| Crystal | Functional | Nb-C bond distance to the departing ligand in the reactant complex [Å] | Total Wiberg-Mayer bond order to the leaving ligand | Relaxed bond force constant k_relaxed for the bond that dissociates [N/m] | Bader fragment charge of the leaving ligand before dissociation [e] | non-ZPE-corrected dissociation energy to fragments in their unrelaxed geometries [kJ/mol] |
|---|---|---|---|---|---|---|
| gas-phase reaction Nb(iPr)F4 → NbF4 + iPr | PBE0-D3(BJ) | 2.139 | 0.88 | 196 | -0.23 | 285 |